{"formula": "aluminum nitride (AlN)", "sg": "P63mc, no. 186", "case": "ordered alloy formed by replacing 1 out of every 8 Al atoms with C, wz-Al7CN8, charge-neutral, SG Cm, shear loading on (10-10) along [-12-10], remaining stresses relaxed", "xc": "r²SCAN", "remark": "the cell distorts with no load, and only one orientation of that was followed", "normal strain εn across the shear plane at γ = 1.4% [%]": 0.0, "normal strain εn across the shear plane at γ = 3.5% [%]": 0.1, "normal strain εn across the shear plane at γ = 7% [%]": 0.5, "normal strain εn across the shear plane at γ = 10.5% [%]": 1.0, "normal strain εn across the shear plane at γ = 14% [%]": 1.7, "normal strain εn across the shear plane at γ = 17.5% [%]": 2.4}